First-principles data

- TiSbTe (C2/m, no. 12), neutral Sb-on-Ti antisite, 30 atoms per supercell, pure elements as reference: r²SCAN ΔEf 3.7 eV
- SnNiPtSc (F-43m, no. 216), neutral Sn vacancy, 32 atoms per supercell, pure elements as reference: HSE (remark: doubtful: it includes the strain energy of another functional's geometry) ΔEf 3.0 eV
- Ga2Pt2Rh (P-3m1, no. 164), neutral Ga-on-Pt antisite, 45 atoms per supercell, pure elements as reference: GGA-PBEsol ΔEf 1.3 eV
- Rh4ZrY3 (P4/mmm, no. 123), neutral Y vacancy (14-fold site), 32 atoms per supercell, pure elements as reference: r²SCAN ΔEf 3.2 eV
- InYI6, neutral Y-on-In antisite in a sheet, 32 atoms per supercell, pure elements as reference: GGA-PBEsol ΔEf -3.9 eV
- VNaCs2I6 (P-3m1, no. 164), neutral Ar interstitial defect, 30 atoms per supercell, pure elements as reference: r2SCAN+D3(BJ)-ATM (remark: doubtful: it includes the strain energy of another functional's geometry) ΔEf 0.0 eV
- Ti8C4N3O (R-3m), neutral O interstitial, 32-atom cell, from the pure elements: OFR2 (remark: doubtful: it includes the strain energy of another functional's geometry) ΔEf 1.8 eV
- SrZn3Ga2 (P6/mmm), neutral Zn-on-Ga antisite, 36-atom cell, from the pure elements: GGA-PBEsol ΔEf 0.0 eV